{"compound": "Si2Cl6/Ge(100) adsorption system, bare p(2×2) substrate with buckled dimers", "system": "associative (non-dissociative) adsorption at 0.78 nm⁻²", "method": "ωB97M-V//r2SCAN+rVV10", "remark": "the same calculation in r2SCAN+rVV10 missed its lab check; at best metastable, as a reacted form is lower in r2SCAN+rVV10", "Ead (negative values indicate attraction to the surface) [eV]": -0.92}
{"compound": "SiHI3 adsorbed on Si/Ti-terminated C54-TiSi2(131) (axes a < b < c)", "method": "RPBE//rev-vdW-DF2", "remark": "the same calculation in rev-vdW-DF2 missed its lab check; an adsorbate has partly split; some starts fell apart, so it may be short-lived", "adsorption energy, with more negative values meaning stronger binding [eV]": -0.92, "reaction energy to form it from the gases HI, SiH4 and H2 [eV]": -2.72}